Crystal, Space group, System, Theory, Remark, Energy of substitution [eV]
LaZnGa3, I4mm, "aluminum substituting for gallium (Al_Ga) (5-fold site), substituted fraction x = 1/15", PBEsol, -, 0.26
Ti2Rh4Ni2B, I4/mmm, "vanadium substituting for titanium, substituted fraction x = 1/8", r2SCAN, -, 1.58
Zr5NbC5, C2/m, "molybdenum substituting for zirconium (Mo_Zr) (site 1 of 3), substituted fraction x = 1/15", HSE06, -, 1.81
HfZr2TaS8, C2/m, "Se substituting for S (site 3 of 4), 1 in 16", HSE06+D3(BJ), -, 0.55
CuIrGeS4, Imma, "silicon substituting for germanium (Si_Ge), substituted fraction x = 1/4", HSE06, -, -0.94
WMoSeTe3, -, "sulfur substituting for tellurium (S_Te) (site 1 of 3) in a sheet, substituted fraction x = 1/18", PET-OMAD-S (machine-learned potential), -, -1.24
CaNi3O4, Pm-3n, "S substituting for O, 1 in 16", PBEsol, -, 2.66
BaB2GeO6, R-3, "gallium substituting for germanium (Ga_Ge), substituted fraction x = 1/7", HSE06, doubtful: it includes the strain energy of another functional's geometry, 2.33
VWTaC3, P3m1, "tin substituting for vanadium (Sn_V), substituted fraction x = 1/4", PBEsol, -, 5.46
Hf2STe3, Pm, "Sb substituting for Te (site 2 of 3), 1 in 12", rVV10, -, 1.39
δ′-Ti2N, I41/amd, "Al substituting for Ti, 1 in 20", PBEsol, -, 1.62
RbCl, R3m, "sulfur substituting for chlorine (S_Cl) (site 2 of 2), substituted fraction x = 1/14", r2SCAN, -, 3.39
FeRhCoGa, F-43m, "zinc substituting for gallium (Zn_Ga), substituted fraction x = 1/8", r2SCAN, -, 0.59
MgI2, P3m1, "tellurium substituting for iodine (Te_I) (site 3 of 6), substituted fraction x = 1/24", HSE06+D3(BJ), doubtful: it includes the strain energy of another functional's geometry, 2.75
Ca4Au3Sb, I4/mmm, "Pt substituting for Au (14-fold site), 1 in 12", HSE06, -, -0.05
Ca2MgPd3As4, P-4m2, "Pt substituting for Pd (4-fold site), 1 in 12", r2SCAN+SOC, doubtful: it includes the strain energy of another functional's geometry, 0.10
SrLa2ZrO6, R3, "tantalum substituting for zirconium (Ta_Zr), substituted fraction x = 1/4", PBEsol, -, 2.76
ThCr2Si2-type GdIr2Si2, -, "zinc substituting for silicon (Zn_Si), substituted fraction x = 1/10", r2SCAN, not the ground state, 1.29
Zr3Ti5N8, F222, "boron substituting for nitrogen (B_N) (site 2 of 5), substituted fraction x = 1/16", r2SCAN+rVV10, -, 2.70
chalcopyrite-type ZnGeP2, -, "tin substituting for germanium (Sn_Ge), substituted fraction x = 1/16", MS1, doubtful: it includes the strain energy of another functional's geometry, 0.32
Ca4IrO6, R-3c, "tin substituting for iridium (Sn_Ir), substituted fraction x = 1/4", HSE06, doubtful: it includes the strain energy of another functional's geometry, -2.29
AgH3NBr, P2_1/m, "carbon substituting for nitrogen (C_N), substituted fraction x = 1/12", r2SCAN+D3(BJ), -, 2.65
Bi5SbS3Te6, -, "arsenic substituting for tellurium (As_Te) (site 2 of 6) in a sheet, substituted fraction x = 1/12", r2SCAN, "doubtful: the cells may differ in a second way, such as a distortion that only some of them made, so their differences needn't come from the stated change", 1.09
Ba2LaNbO6, C2/m, "Mn substituting for Nb, 1 in 4", r2SCAN, -, 5.81